Simulation summary

rhombohedral Cu2NiPd in R-3m | GGA-PBEsol | elastic constant C13 123.1 GPa | elastic constant C33 328.1 GPa | elastic constant C44 62.29 GPa | largest spin moment on one atom 0.082 μB | Poisson's ratio (Hill average) 0.326 | longitudinal speed of sound in a polycrystal 5.384 km/s
1T-HfTe2 in P-3m1, Mg substituting for Hf, 1 in 9 | SOGGA | density of states within about 0.4 eV of the Fermi level 0.310 states/eV per atom